[optB88-vdW] Rb₂SrMgSb₂ [P4̄m2]: mean electron effective mass = 0.14 m_e